Computed values

B3 V2 (Cmcm) was studied in TPSS, where its density of electronic states g(E) within roughly 0.4 eV on either side of the Fermi level equals 0.388 states/eV per atom. Within optB86b-vdW+U, Ce2 O3 Y1 (P-3m1) (remark: doubtful) is found to have a density of electronic states g(E) within roughly 0.4 eV on either side of the Fermi level of 0.734 states/eV per atom. Within TPSS, a Ti-for-Sc substitution (Ti_Sc) (site 1 of 2) in Au1 Sc1 Si1 (P-6m2) (25% Ti) is found to have a density of electronic states g(E) within roughly 0.4 eV on either side of the Fermi level of 0.341 states/eV per atom. Ba3 C1 (P-31m) was studied in DFT-PBE, where its density of electronic states g(E) within roughly 0.4 eV on either side of the Fermi level equals 0.929 states/eV per atom. Within WC, hcp Mg (P63/mmc) (remark: doubtful) is found to have a density of electronic states g(E) within roughly 0.4 eV on either side of the Fermi level of 0.361 states/eV per atom. Within LAK, C1 Si5 (I-4m2) is found to have a density of electronic states g(E) within roughly 0.4 eV on either side of the Fermi level of 0.032 states/eV per atom. Co5 Fe1 (P-6m2) was studied in DFT-PBE, where its density of electronic states g(E) within roughly 0.4 eV on either side of the Fermi level equals 1.096 states/eV per atom, its spin polarisation in the vicinity of the Fermi level equals -37.68 % and its largest atomic spin magnetic moment equals 2.236 Bohr magnetons. Zn substituting for Ga in ScGaSb2 (R-3m) (25% Zn) was studied in WC, where its density of electronic states g(E) within roughly 0.4 eV on either side of the Fermi level equals 0.653 states/eV per atom.